Calculated properties

Zn6SSe5(010) surface (Cm, No. 8), 18.1 Å thick; HSE06@PBE; calculated bandgap energy 2.52 eV
bismuth oxyselenide (I4/mmm, No. 139); PBE+D4; calculated lowest direct band-gap energy E_dir 1.489 eV
manganese sulfide (R-3m, No. 166), neutral S vacancy (V_S), 28-atom simulation cell; GGA-PBE; net magnetic moment of the simulation cell (spin only) 0.000 μB; maximum spin magnetic moment on a single atom 3.974 μB
CrBr3 (R-3), sheet, 2 layers; DFT-LDA; electron affinity (EA) 5.05 eV
La3Pb7 (Cmmm); PBE+rVV10L (remark: doubtful: it includes the strain energy of another functional's geometry); formation energy from the elements -0.51 eV/atom
Ni2AuBi(110) surface (Fm-3m, No. 225), 8.9 Å thick; PET-MAD-S 1.6 (machine-learned potential); surface formation energy 0.53 J m⁻²
MgInAl2Si2 (Pmn21, No. 31), Sb dopant on a Si site (Sb_Si) (next to 4 Al, 2 In and 3 Mg), substituted fraction x = 1/8; DFT-LDA; cell length a 4.016 angstrom; b-axis lattice constant 7.439 angstrom; lattice constant c 7.620 angstrom; average distance from the impurity site to the 9 nearest atoms 2.970 angstrom; per-atom volume change ΔV/V_0 3.875 %
MgZn4S5 (R3m, No. 160); GGA-PBE; cell length a 3.882 angstrom; lattice constant c 47.70 angstrom; density 3.571 g/cc; mean nearest-neighbour distance 2.366 angstrom; minimum atomic pair distance r_min 2.356 angstrom
hexagonal cesium magnesium chloride(11-20) surface (P63/mmc, No. 194), 7.4 Å thick; GGA-PBEsol (remark: doubtful: it includes the strain energy of another functional's geometry); surface formation energy 0.19 J m⁻²
Mo2Te3S (Cm, No. 8); rVV10; formation energy from the elements -0.35 eV/atom
Sb2SSeTe (Pm, No. 6), two-dimensional crystal, 2L; HSE06@PBE (remark: doubtful); electron affinity (EA) 4.23 eV
β-gallium oxide(100) surface, 18.2 Å thick; PET-OMAD-S (machine-learned potential); surface formation energy 0.55 J m⁻²